Computed values

Compound; System; Method; Remark; ΔE_seg from a bulk Rh interstitial site (negative = attractive) [eV]
nitrogen at the Σ3 (112)[1-10] symmetric tilt grain boundary in fcc rhodium; most stable interstitial segregation site, A = 0.71 nm² per solute atom; DFT-r2SCAN; this method missed its lab check; -0.79